First-principles data

SiO2(001) (P4_12_12) deposited on ZrN(100) was studied in r2SCAN+rVV10 (remark: an idealized interface; this method failed its lab check), where its high-frequency (clamped-ion) inverse interface capacitance equals 3.0 m²/F and its extra SiO₂-equivalent thickness with electronic screening only equals 1.0 Å.